monoclinic ZrO₂ (P2₁/c, No. 14), vacancy on the zirconium sublattice complexed with substitutional niobium on the zirconium site, charge -3, atom: Nb with 7 O at 1.81 to 2.40 Å, part of the defect by PBEsol ΔSCF on r2SCAN geometries (remark: such values missed their lab check, which had only other elements) -> Nb 3d XPS chemical shift vs. Nb on the Zr site (q = +1) -1.08 eV
α-cristobalite SiO₂(101) with single silanols (one OH per surface Si) at 4.9 per nm², reaction O-H* + V(NEtMe)4 → O-V(NEtMe)3* + HNEtMe (first ligand exchange), in-plane supercell area 1.63 nm² by rev-vdW-DF2//r2SCAN+rVV10 (remark: r2SCAN+rVV10 missed its lab check on barriers; a barrierless path may exist; a higher saddle may lie on the way; other bonds change too; the saddle covers only a later part of the step; the saddle covers only part of the step) -> energy barrier of the reverse surface reaction, from adsorbed products 0.71 eV
single Nb atom on freestanding pristine monolayer PtS₂ in the 1T phase by rev-vdW-DF2 on r2SCAN+rVV10 geometries (remark: not checked against measurements; a trap on the path costs more to leave) -> out-of-plane migration barrier through the layer from the landing site 1.80 eV
free-standing SnO₂(100) (α-PbO₂-type parent phase, Pbcn, No. 60, thickness of 3 cation layers), indexing cell: 4.7 × 5.7 × 5.2 Å, adsorbates: none by one-shot HSE06 on r2SCAN+rVV10 orbitals and geometries (remark: not checked against measurements; the k-mesh can miss a band edge) -> E_vac − E_CBM(bulk) averaged over both faces 6.63 eV
amorphous Ga₂O₃ (a-Ga₂O₃), O atom (bonded to 3 Ga; 3.68 Å from the defect) (the lower in coupling of 2 such) at an O vacancy (charge 0; the missing O was bonded to 4 Ga; nearest metals Ga at 2.0 Å, Ga at 2.1 Å, Ga at 2.3 Å, Ga at 2.3 Å and Ga at 3.1 Å) by LAK on r2SCAN geometries (remark: such values missed their lab check; a learned potential made the glass) -> nuclear quadrupole coupling constant C_Q of ¹⁷O 4.73 MHz
clean monoclinic HfO₂(1̄11) surface, Cl atom (bonded to Mo; 2.4 Å above the adsorbate-free surface's top heavy atom) of intact adsorbed MoOCl4, areal coverage of 0.76 per square nanometer by r2SCAN+rVV10 -> internuclear distance of the chlorine-molybdenum bond 2.28 Å
amorphous In-Zn oxide (In:Zn = 2:1), O atom (bonded to 4 In; 3.15 Å from the defect) at interstitial H (charge -1; as H on metal; nearest metals In at 1.8 Å, In at 2.0 Å, Zn at 2.9 Å, Zn at 3.1 Å and In at 3.4 Å) by r²SCAN (remark: not checked against measurements; a learned potential made the glass; usually not the lowest form at this charge; without the cell's charged background, about 0.2 eV higher per unit of positive charge; with the core hole its sign may differ) -> O 1s BE shift (initial state only) vs. mean O BE of the defect-free film -0.33 eV, ΔE_B(O 1s, initial state) with respect to the same site in the defect-free cell -0.05 eV
diffusion of the pair of substitutional Ru and a vacancy on Si sites in bulk C11b WSi2 by PBEsol (remark: not checked against measurements) -> migration barrier E_m 0.92 eV
dissociation of adsorbed CH₃OH into adsorbed CH₃O and H on Rh(211) at an EtCp precoverage of 1.7 nm⁻², slab cell with a surface area of 1.78 nm² by RPBE//rev-vdW-DF2 (remark: the clean surface's cell may differ in width) -> transition-state energy relative to that on the clean surface, both referenced to the gas phase 0.19 eV
amorphous GaZnO_x (Ga/Zn = 1/5), O atom (neighbours Zn at 1.87 Å (which has 4 O), Ga at 1.87 Å (3 O), Zn at 1.91 Å (4 O); 2.42 Å from the defect) at an O vacancy (charge 0; the missing O was bonded to 1 Ga and 3 Zn; nearest metals Ga at 1.5 Å, Zn at 1.6 Å, Zn at 2.7 Å, Zn at 2.8 Å and Zn at 3.1 Å) by r²SCAN (remark: not checked against measurements; a learned potential made the glass; with the core hole its sign may differ) -> O 1s BE shift (initial state only) vs. mean O BE of the defect-free film -0.28 eV, ΔE_B(O 1s, initial state) with respect to the same site in the defect-free cell -0.56 eV
reaction Ir(C2H4)2(acac)* → Ir(C2H4)2* + acac* on Ir(111) precovered with 15.5 Zn per nm², 1.61 nm² cell, acac: acetylacetonate by RPBE//rev-vdW-DF2 (remark: the barrier may be far too high, as the path may not begin at the reactant's lowest pose; the saddle is mainly another motion than the bond's breaking; it binds differently on the clean surface) -> transition-state energy relative to that on the clean surface, both referenced to the gas phase 1.60 eV
a free-standing (100) film of 6 cation layers cut from antipolar orthorhombic (Pbca) Hf0.5Zr0.5O2, indexed on a 10.0 × 5.2 × 5.1 Å cell, Hf and Zr in alternate planes, with 1 × (O replaced by 2 Cl) on each face per 27 Å² cell by HSE06 on r2SCAN+rVV10 geometries (remark: not checked against measurements; the k-mesh can miss a band edge) -> ionisation energy I (mean of top and bottom faces) 8.39 eV, electron affinity averaged over both surfaces 4.04 eV, calculated E_g (counting any surface states) 4.34 eV
cubic BAs (F4̄3m, No. 216), platinum at an interstitial site by r2SCAN with HSE06 band edges (remark: a lower state may be missing; a further charge may be stable) -> lowest stable charge state q 0.00 e
reaction of gaseous Mo(CH2CHCH2)Cp(CO)2 with TiCl₄ to give MoCpCl(CO)2 and Ti(CH₂CHCH₂)Cl₃ by ωB97M-V//ωB97X-D3(BJ) (remark: not checked against measurements) -> ΔH_r(T = 298 K) 134.5 kJ mol⁻¹, ΔG of reaction at 100 °C and 1 bar 117.0 kJ mol⁻¹, ΔG of reaction at 200 °C and 1 bar 112.8 kJ mol⁻¹, ΔG of reaction at 300 °C and 1 bar 108.6 kJ mol⁻¹, ΔG of reaction at 400 °C and 1 bar 104.4 kJ mol⁻¹
non-polar orthorhombic (Pbcn) HfO2 with Sc on 6.25% of the cation sites and compensating vacancies on 1.56% of the O sites, clamped to the polar phase's (111) plane at +3% biaxial strain, in its own lowest orientation, one quasi-random Hf30Sc2O63 cell by PBEsol (remark: not checked against measurements) -> relative energy with respect to the ferroelectric Pca2_1 film 40.9 meV per formula unit
hydroxylated hexagonal La₂O₃(0001) with a surface OH concentration of 10.0 × 10¹⁴ cm⁻², Cl atom (bonded to La of the surface; accepting 4 H bonds from O) of reacted SiCl4 (split into Cl3Si (on O) and Cl (on La)), areal coverage of 0.83 per square nanometer by HSE06 ΔSCF on r2SCAN+rVV10 geometries (remark: not checked against measurements; one of several forms of this termination; the surface is metastable, as it has a lower form; other products may be lower; a little less sure, as it converged slowly) -> Cl 2p3/2 core-electron binding energy shift (ΔCEBE) relative to Cl bound to Si in an isolated SiCl₄ molecule -5.72 eV